Au2SiTe4 (I-42m), (101) surface, 5.2 Å film; r²SCAN; surface energy 0.21 J m-2
YbPdBi (F-43m), (110) surface, 4.7-Å-thick slab; MACE-MPA-0 (machine-learned potential); surface energy 0.80 J m-2
YHOSe (P21/m), (010) surface, 9.9 Å film; r²SCAN; surface energy 0.71 J m-2
Au4Cu (I4/m), (100) surface, 12.8 Å film; r²SCAN (remark: doubtful: it includes the strain energy of another functional's geometry); surface energy 1.20 J m-2; vs observed: Cu0.2Au0.8 (alloy): mean surface energy = 1.14 J/m² (1123 K)
TiV2N (P4/nmm), (100) surface, 9.0 Å film; r2SCAN-L (remark: doubtful: it includes the strain energy of another functional's geometry); surface energy 2.75 J m-2
TiCu2Al4 (R3m), (11-20) surface, 5.6-Å-thick slab; PET-OMAD-S (machine-learned potential); surface energy 1.39 J m-2
VRh3Ga2 (P4/mmm), (110) surface, 6.0 Å film; r2SCAN+SOC (remark: doubtful: it includes the strain energy of another functional's geometry); surface energy 1.89 J m-2
La2ScAg (P4mm), (110) surface, 20.1-Å-thick slab; r2SCAN+SOC (remark: doubtful: it includes the strain energy of another functional's geometry); surface energy 0.80 J m-2
Ag2Au2AsF (Fdd2), (010) surface, 10.7-Å-thick slab; GAM (remark: doubtful: it includes the strain energy of another functional's geometry); surface energy 0.13 J m-2
Ti4CuSi4 (C2/m), (010) surface, 5.4-Å-thick slab; GGA-PBEsol; surface energy 2.59 J m-2
Ba2HgSb2 (Cmc21), (100) surface, 4.9-Å-thick slab; r2SCAN+SOC (remark: doubtful: it includes the strain energy of another functional's geometry); surface energy 0.53 J m-2
SmScSi (I4/mmm), (100) surface, 4.2-Å-thick slab; PET-OMat-S (machine-learned potential); surface energy 0.94 J m-2